Computed values

Q: What does HSE06 on r2SCAN geometries give for a Zn atom (bonded to 3 O at 1.87 to 1.89 Å) in amorphous InGaZnO4 of low density (4.75 g/cm³) (defect-free, quenched sample 8) (remark: such values missed their lab check; a learned potential made the glass)?
A: The zinc-67 quadrupolar coupling C_Q is 54.7 MHz.